When NH2NH on Rh(111) with 2.5 Me-amd nm⁻² preadsorbed (1.57 nm² cell, Me-amd: N,N'-dimethylacetamidinate) is calculated with rev-vdW-DF2 (remark: this method missed its lab check on clean surfaces), the formation energy w.r.t. NH3(g) + H2(g) is 0.72 eV. We ran r2SCAN+rVV10 on initially bare α-Al2O3(1-102), after replacing 1.6 O per nm² by S (A = 1.22 nm² per surface cell) (remark: from a provisional projection) and found that its mean ICOHP in the starting surface of the aluminum–oxygen back bonds that remain intact, surface Al subsequently bonded to 1 added S is -4.73 eV and its mean ICOHP per intact Al–O back bond in the modified surface, surface Al carrying 1 added S is -4.54 eV. We ran DD-r2SCAN on an aluminum–nitrogen divacancy (V_Al–V_N) in wurtzite AlN (total spin moment of 1 μB in the -1 charge state and 0 μB in the -2 charge state) and found that its trap level Et − Ev (-/2-) is 3.14 eV and its trap depth Ec − Et (-/2-) is 3.51 eV. When the band of the O-H stretch of weakly hydrogen-bonded OH bonded to two Zn (one mode per cell) at the reacting site after the step O-H* + SiH3(NiPr2) → O-SiH3* + HNiPr2 on amorphous InGaZnO4 with 6.9 OH per nm² (1.2 nm² cell) is calculated with DFT-PBEsol (remark: not checked against measurements; one small patch, and a learned potential made the glass; the product may have lower forms), the IR band intensity per simulation cell (electric field along the surface normal) is 17 km/mol. When a Ga atom (neighbours O at 1.88, 1.96, 1.97 and 1.98 Å; H at 1.66 Å; nearest metal Zn at 2.91 Å; 1.66 Å from the defect) at an O vacancy holding one H (charge +1; as H on metal; the missing O was bonded to 1 In, 2 Ga and 1 Zn; nearest metals Ga at 2.0 Å, Zn at 2.1 Å, In at 2.3 Å, Ga at 2.4 Å and Ga at 3.4 Å) in non-crystalline In–Ga–Zn oxide with [In]:[Ga]:[Zn] = 2:3:1 is calculated with HSE06 ΔSCF on r2SCAN geometries (remark: not checked against measurements; a learned potential made the glass; includes a lasting rearrangement of the glass; without the cell's charged background, about 0.2 eV higher per unit of positive charge), the Ga 2p chemical shift in binding energy, referenced to the average of all Ga sites in the defect-free film is 0.12 eV. We ran transition-state theory on HSE06-D3(BJ)//r2SCAN+rVV10 on the reaction O-SiH2(NHtBu)* + NH2 → O-SiH(NHtBu)* + NH3 (hydrogen abstraction by a radical; following O-H* + SiH2(NHtBu)2 → O-SiH2(NHtBu)* + tBuNH2; the grafted Si is bonded to one O of the surface) on α-cristobalite SiO2(101) slab with 4.9 single Si–OH groups per square nanometer of surface (lateral cell size 1.63 nm²) (remark: not checked against measurements; depends by tenths of an eV on whether the radical is hydrogen-bonded; depends on whether the radical takes a hydrogen bond) and found that its base-10 logarithm of the forward reaction rate (s⁻¹ per vacant site) for the gaseous reactant at 1 Torr and 100 °C is 4.1, its base-10 logarithm of the forward reaction rate (s⁻¹ per vacant site) for the gaseous reactant at 1 Torr and 200 °C is 4.1, its base-10 logarithm of the forward reaction rate (s⁻¹ per vacant site) for the gaseous reactant at 1 Torr and 300 °C is 4.0, its base-10 logarithm of the forward reaction rate (s⁻¹ per vacant site) for the gaseous reactant at 1 Torr and 400 °C is 4.0, its common logarithm of the rate coefficient in s⁻¹ for reaction from the adsorbed state at T = 100 °C is 8.2 and its common logarithm of the rate coefficient in s⁻¹ for reaction from the adsorbed state at T = 200 °C is 9.3. We ran DFT-r2SCAN on an O atom (bonded to 3 Ga; 2.88 Å from the defect) at an O vacancy holding two H (charge +2; as one H on metal and a hydroxyl; the missing O was bonded to 3 Ga; nearest metals Ga at 1.8 Å, Ga at 1.8 Å, Ga at 2.3 Å, Ga at 2.9 Å and Ga at 3.3 Å) in glassy Ga2O3 (remark: not checked against measurements; a learned potential made the glass; without the cell's charged background, about 0.2 eV higher per unit of positive charge; with the core hole its sign may differ) and found that its initial-state oxygen 1s core-electron binding energy minus its mean value in the film without defects is 0.46 eV and its initial-state contribution to the O 1s binding energy shift, referenced to the same atom with no defect present is 0.10 eV. We ran DFT-r2SCAN on a Zn–Cr defect pair (Zn_Si–Cr_i) in diamond cubic Si (Fd-3m) (total spin moment of 3 μB in the +1 charge state and 4 μB in the 0 charge state) (remark: such values missed their lab check) and found that its PL band width W(0 K) for electron capture by the +1 state is 0.08 eV and its full width at half maximum of the emission band at 0 K for hole capture at charge 0 is 0.09 eV. We ran G0W0@ωB97X-D3(BJ)//ωB97X-D3(BJ) on gaseous ZrF3(OH) (name: trifluoro(hydroxo)zirconium) (remark: not checked against measurements) and found that its binding energy of occupied level 1, counted from the highest, with levels of like energy grouped is 13.1 eV, its binding energy of occupied level 2, counted from the highest, with levels of like energy grouped is 14.8 eV, its binding energy of occupied level 3, counted from the highest, with levels of like energy grouped is 15.6 eV, its binding energy of occupied level 4, counted from the highest, with levels of like energy grouped is 16.0 eV, its binding energy of occupied level 5, counted from the highest, with levels of like energy grouped is 18.0 eV and its binding energy of occupied level 6, counted from the highest, with levels of like energy grouped is 31.1 eV. When an O atom (bonded to 1 In and 3 Zn; 2.99 Å from the defect) at interstitial H (charge +1; as a hydroxyl; nearest metals Zn at 2.3 Å, Zn at 2.3 Å, Zn at 2.6 Å, Zn at 2.6 Å and Zn at 2.7 Å) in non-crystalline In-Zn oxide of metal composition In:Zn = 1:5 is calculated with DFT-r2SCAN (remark: not checked against measurements; a learned potential made the glass; without the cell's charged background, about 0.2 eV higher per unit of positive charge; with the core hole its sign may differ), the initial-state oxygen 1s core-electron binding energy minus its mean value in the film without defects is 0.19 eV and the initial-state contribution to the O 1s binding energy shift, referenced to the same atom with no defect present is -0.06 eV. We ran DFT-r2SCAN on the 48 Ga atoms in non-crystalline In-Ga oxide of metal composition In:Ga = 1:2 (melt-quench model no. 3, without defects) (remark: not checked against measurements; a learned potential made the glass) and found that its width (standard deviation) of the distribution of initial-state 1s shifts over gallium atoms is 0.25 eV, its minimum minus mean Ga 1s binding energy in the initial-state approximation is -0.65 eV and its ΔBE_max(Ga 1s) (initial-state approximation, referenced to the site average) is 0.43 eV. When Mn on Ga's site next to interstitial Be in wurtzite GaN (P63mc) (in its lowest form at each charge) is calculated with DFT-HSE06 (remark: not checked against measurements), the min eig(Pij), elastic dipole tensor, q = +2, EF − E_VBM = 0 (positive for expansion) is 6.1 eV, the second-largest principal value of the elastic dipole tensor Pij at q = +2 with the Fermi level at the valence band edge (positive sign for expansion) is 12.7 eV and the largest elastic dipole eigenvalue at charge +2, Fermi energy at the valence-band maximum (positive if the lattice expands) is 13.1 eV.